Simulation summary

## orthorhombic ScCo2GaC (Cmcm)
DFT-r2SCAN results
3d-projected electron count per Sc site in the occupied bands: 1.8
mean energy of the filled scandium 3d states measured from the Fermi level: -2.61 eV
3d-projected electron count per Co site in the occupied bands: 7.8
mean energy of the filled cobalt 3d states measured from the Fermi level: -2.09 eV
4s-projected electron count per Ga site in the occupied bands: 1.3
mean energy of the filled gallium 4s states measured from the Fermi level: -7.24 eV

## tetragonal V2CrCoIr2Al2 (P-4m2)
DFT-r2SCAN results
G-modulus: 117 GPa
modulus of elasticity: 297 GPa
negative ratio of transverse to axial strain: 0.26
density: 10.3 g/cm3
hydrostatic bulk modulus: 209 GPa
universal anisotropy index (5G_V/G_R + K_V/K_R − 6): 0.40

## C24H44Cu2O10 (P-1)
r2SCAN+rVV10 results
electron density-of-states effective mass: 19 mₑ
CB effective density of states at 300 K: 2.1e+21 cm⁻³
energy difference from the first conduction band to the next with the same spin: 2.71 eV
hole DOS mass m_dh: 18 mₑ
N_V (300 K): 1.9e+21 cm⁻³
separation of the two highest valence bands in the VBM spin channel: 0.06 eV

## SmAu3Al7 (R-3c)
DFT-r2SCAN results
elastic constant C11: 186 GPa
elastic constant C12: 73.8 GPa
elastic constant C13: 62.2 GPa
elastic constant C33: 247 GPa
elastic constant C44: 83.8 GPa
elastic constant C14: -1.8 GPa